gallium(III) arsenide in #216, As vacancy at the As core of the 60° perfect dislocation, Burgers vector 1/2⟨110⟩, line along ⟨110⟩, glide plane (111), core structure: glide set, with a 5/7 ring and a single period, one defect per 16.0 Å of line by HSE06 on r²SCAN geometries (remark: not checked against measurements; includes the potential of a charged line, which depends on the cell) => (+1/0) transition level above the bulk valence band maximum for the defect at the dislocation core 0.59 eV, (0/-1) transition level above the bulk valence band maximum for the defect at the dislocation core 0.59 eV
gallium(III) phosphide in #216, copper on the gallium sublattice at the P-core 30° Shockley partial dislocation, Burgers vector 1/6⟨112⟩, line along ⟨110⟩, glide plane (111), core structure: glide set, with its core atoms paired along the line, one defect per 15.4 Å of line by r²SCAN (remark: not checked against measurements) => (+1/0) transition level above the bulk valence band maximum for the defect in bulk material 0.02 eV, (0/-1) transition level above the bulk valence band maximum for the defect in bulk material 0.19 eV, (-1/-2) transition level above the bulk valence band maximum for the defect in bulk material 0.63 eV
elemental silicon in #227, Si-site Ni at a perfect (undissociated) screw dislocation, Burgers vector 1/2⟨110⟩, line along ⟨110⟩, core structure: glide set, reconstructed with a double period, one defect per 15.4 Å of line by r²SCAN (remark: not checked against measurements) => (+1/0) transition level above the bulk valence band maximum for the defect in bulk material 0.09 eV, (0/-1) transition level above the bulk valence band maximum for the defect in bulk material 0.42 eV